Simulation summary

am-InGaZnO$_{4}$, H atom (neighbours Ga at 1.83 Å (which has 5 O), In at 1.88 Å (4 O); nearest O at 2.54 and 2.57 Å) at interstitial H (charge -1; as H on metal; nearest metals Ga at 1.8 Å, In at 1.9 Å, Ga at 2.7 Å, Zn at 3.0 Å and In at 3.1 Å) | r²SCAN (remark: such values missed their lab check, which had only other elements; a learned potential made the glass; usually not the lowest form at this charge) | quadrupole coupling C_Q of ²H 0.055 MHz | field-gradient asymmetry η 0.29
a-SiO$_{2}$ functionalized with OH at 4.1 groups/nm², C atom (in C6H16N, which has no bond to the surface; bonded to 3 H and C; one of 3 alike) of reacted NEt3 (turned into C6H16N (with H from the slab, with no bond to the surface)), coverage 0.69 per nm² | r²SCAN on r²SCAN+rVV10 geometries (remark: one small patch, and a learned potential made the glass; the surface is metastable, as it has a lower form; other products may be lower) | Bader charge of C (ground state) 0.00 e | Bader charge of C (with the core hole, counting its charge) -1.12 e | adsorbate's gain of Bader electrons with the core hole (which overstates the charge transfer) 0.06 | range of the initial-state C 1s shifts over the like atoms (highest less lowest) 0.32 eV
hydroxylated m-HfO$_{2}$(001) with 7.6 bridging OH groups per nm², reaction O-H* + TaCl5 → O-TaCl4* + HCl (first ligand exchange), 1.06 nm² cell | r²SCAN+rVV10 (remark: other bonds change too) | zero-point correction to the reaction energy (from the separated reactants to the separated products) -0.09 eV
B at the symmetric tilt GB in hcp Ru with boundary plane (10-11) and tilt axis [1-210], interstitial, 2.53 solute atoms per nm² | LAK + Landauer transport (remark: the same calculation in r2SCAN missed its lab check on pure metals' clean boundaries; may not be converged) | specific resistance added to the clean boundary's 0.172 fΩ m² | specific resistance 0.460 fΩ m² | mean electron reflection probability 42.8 % | Landauer conductance per area 0.9312 ×10¹⁵ S/m²
Mo(110), with half a layer of O in threefold hollows (2×1), N atom (bonded to 2 C and Sn; one of 2 alike) of intact adsorbed Sn(NMe2)4, coverage 0.89 per nm² | r²SCAN+rVV10 | shortest bond length N-C 1.44 Å | longest bond length N-C 1.45 Å | bond length N-Sn 2.05 Å | height above the adsorbate-free surface's top heavy atom 3.3 Å